Calculated properties

With DFT-LDA, we obtain for Cd substituting for In (site 3 of 3) in InAlP2 [Pm] (1 in 6) (remark: doubtful: it includes the strain energy of another functional's geometry) a ΔE$_{sub}$ of 1.1 eV.

Calculations on Nb replacing Mo (site 1 of 3) in trigonal C$_2$Mo$_3$N$_3$Ta$_2$ [P3m1] (1 in 12) with DFT (PBEsol) yield a ΔE$_{sub}$ of -1.0 eV.

With optPBE-vdW, we obtain for Pb replacing Bi in orthorhombic BiNi$_2$Sc$_4$Zr [Fmmm] (1 in 4) (remark: doubtful: it includes the strain energy of another functional's geometry) a ΔE$_{sub}$ of 0.5 eV.

Calculations on In substituting for Zn in Rh4ZnGe2 [P4/mmm] (1 in 4) with DFT (r2SCAN) yield a ΔE$_{sub}$ of 1.1 eV.

Calculations on Ni substituting for Pd (site 2 of 3) in Hf3Pd5 [P4/mmm] (1 in 20) with SevenNet-l3i5 (machine-learned potential) yield a ΔE$_{sub}$ of 0.4 eV.

With DFT (PBEsol), we obtain for Cd replacing In (site 1 of 3) in monoclinic ordered In$_{0.6}$Ga$_{0.4}$P [Cm] (1 in 9) a ΔE$_{sub}$ of 0.9 eV.

Calculations on Ta replacing vanadium in cubic Ni$_3$Se$_4$V [P$\bar{4}$3m] (1 in 4) with DFT-LDA (remark: doubtful: it includes the strain energy of another functional's geometry) yield a ΔE$_{sub}$ of 0.3 eV.

Calculations on Hg replacing Au (site 3 of 4) in tetragonal Au$_9$CuIn$_2$ [P4/mmm] (1 in 18) with rMS-RPBEl (remark: doubtful: it includes the strain energy of another functional's geometry) yield a ΔE$_{sub}$ of 0.6 eV.

With vdW-DF2, we obtain for Cu substituting for Ag in K3Ag2F7 [Ccce] (1 in 4) (remark: doubtful: it includes the strain energy of another functional's geometry) a ΔE$_{sub}$ of -1.4 eV.

With MS0, we obtain for Zr replacing W in cubic RuW$_3$ [Pm$\bar{3}$n] (1 in 24) (remark: doubtful: it includes the strain energy of another functional's geometry) a ΔE$_{sub}$ of -0.2 eV.

Calculations on Pb replacing Ti in anti-CdI2-type dititanium monoxide [P$\bar{3}$m1] (1 in 18) with AM05 (remark: doubtful: it includes the strain energy of another functional's geometry) yield a ΔE$_{sub}$ of 3.4 eV.

With hybrid DFT (HSE06), we obtain for Br substituting for Se (site 1 of 4) in Sc2GeSe4 [R3m] (1 in 16) (remark: doubtful: it includes the strain energy of another functional's geometry) a ΔE$_{sub}$ of 0.2 eV.